| Compound | Space group | Functional | Calculated electronic band gap [eV] | measured |
|---|---|---|---|---|
| iridium(III) sulfate | P2_1/c | HSE06 hybrid DFT | 3.77 | - |
| TiPb3O5 | Pmc2_1 | G0W0 with spin-orbit coupling | 3.30 | - |
| Tl2Se | P63/mmc | HSE06 hybrid DFT | 0.00 | - |
| EuCu11SiO4(PO4)3 | Cm | r²SCANh | 0.73 | - |
| IrLa2Si3 | C222_1 | r²SCAN+rVV10 | 0.00 | - |
| InIrTi2 | P4/nmm | DFT (PBEsol) | 0.00 | - |
| hexagonal yttrium fluorosulfide | - | r2SCAN meta-GGA | 3.00 | - |
| Sn3O2F2 | C2/c | HSE06 hybrid DFT | 1.31 | - |
| ZnLu2Se4 | P6_3mc | an optimally tuned hybrid with spin-orbit coupling | 2.17 | - |
| BaHfB2O6 | R-3 | r2SCAN meta-GGA | 5.41 | - |
| Rb3Mg3CH3Cl8 | Pmm2 | HSE06 hybrid DFT | 4.63 | - |
| Sn7InMoMg7Sb16 | P1 | HSE06 hybrid DFT | 0.00 | - |
| PdZn15Te15 | Pmn2_1 | HSE06 hybrid DFT | 1.61 | - |
| silicon diselenide | P4_2/nmc | HSE06 hybrid DFT | 1.90 | SiSe2 (phase not stated): band gap 2.4 eV |
| OsMo2As7 | I4/mmm | HSE06 hybrid DFT | 1.10 | - |
| ZnNa2Si2P4 | P-4m2 | HSE06 hybrid DFT | 0.95 | - |